Computed values

[DFT (r2SCAN)] La₂CoIr₃ in #166: average DOS within approximately ±0.4 eV of the Fermi level = 0.891 states/eV per atom, max. Γ phonon freq. (computed cell) = 198.4 1/cm